| formula | system | functional | remark | shortest Co-Co bond distance [Å] | max. Co-Co bond distance [Å] | d(Co–Cl_ads) [Å] |
|---|---|---|---|---|---|---|
| bare Co(0001) | surface Co atom (bonded to 9 Co, and to Cl of the adsorbate; 0.1 Å above the adsorbate-free surface's top heavy atom; one of 3 alike) beside reacted SiMe3Cl (split into C2H6Si (on Co), CH3 (on Co) and Cl (on Co)), coverage 1.19 per nm² | r²SCAN+rVV10 | other products may be lower | 2.41 | 2.56 | 2.33 |